First-principles data

| Crystal | Symmetry | Method | Computed smallest direct band-gap energy Eg,dir [eV] |
|---|---|---|---|
| CeNiGe | P63/mmc | DFT (r2SCAN) | 0.10 |
| BiOSe | No. 12 | hybrid DFT (HSE06) | 1.28 |